First-principles data

## MgLa2N2 (101) (No. 139), 10.8 Å film
r²SCAN+SOC results
work function: 2.4 eV

## ordered Cd0.5Hg0.5S0.25Se0.75 (11-20) (No. 156), 6.4 Å film
DFT (r2SCAN) results
electron affinity: 4.2 eV

## Hf2N2Se (100) (No. 71), 12.4 Å film
DFT (PBEsol) results
surface energy: 1.8 J/m²

## RaSb2O6 (No. 162)
r²SCAN+D4 results
energy of formation: -2.1 eV per atom

## K2AuMnBr6 (P-1), Pb substituting for K, 1 in 6
hybrid DFT (HSE06) results
calculated widest gap near the Fermi level: 1.984 eV
calculated gap between filled and empty levels: 0.797 eV
net spin moment of the cell: 13 μB
largest spin moment on one atom: 4.585 μB

## Pd6ZnIn5 (C2/m), (010) surface, 13.7 Å film
DFT (PBEsol) results
surface energy: 0.9 J/m²

## Y5CS5 (No. 2), neutral yttrium vacancy (site 3 of 3), 33-atom cell, from the pure elements
DFT (LDA) results
remark: doubtful: it includes the strain energy of another functional's geometry
defect formation energy: 5.1 eV

## CaNi4Sn6 (001) (No. 121), 4.7 Å film
r²SCAN+rVV10 results
calculated band gap: 0.0 eV

## Mg6AlO8 (No. 225), neutral oxygen vacancy (6-fold site), 60-atom cell, from the pure elements
MS-B86bl results
remark: doubtful: it includes the strain energy of another functional's geometry
defect formation energy: 1.7 eV

## InAl3AsSb3 (Cm), (010) surface, 4.3 Å film
DFT (PBEsol) results
ionization potential: 5.2 eV

## TiTa2C2 (110) (No. 15), 17.7 Å film
DFT (r2SCAN) results
calculated band gap: 0.0 eV

## HfGe2 (No. 15), silicon atom occupying a germanium lattice site (8-fold site), 1 in 20
DFT (r2SCAN) results
lattice constant a: 3.778 Å
lattice constant b: 15.04 Å
lattice constant c: 3.740 Å
mean distance from the doped site to its 8 nearest neighbours: 2.730 Å
change in volume per atom: -0.451 %

## phi-AgIn2, lithium atom occupying an indium lattice site, 1 in 16
DFT (PBEsol) results
substitution energy: -0.4 eV

## ReO2F3 (No. 14), tungsten atom occupying a rhenium lattice site, 1 in 8
r²SCAN+rVV10 results
net spin moment of the cell: 1 μB
largest spin moment on one atom: 0.691 μB

## ordered W0.5Mo0.5SeTe (No. 8), 2D slab, 2 layers
r²SCAN+D3(BJ) results
cleavage energy: 0.4 J/m²

## ordered Sn0.25Si0.25Ge0.5 (No. 25), neutral tin-on-silicon antisite defect (site 3 of 3), 32-atom cell, from the pure elements
SCAN results
remark: doubtful: it includes the strain energy of another functional's geometry
defect formation energy: -0.1 eV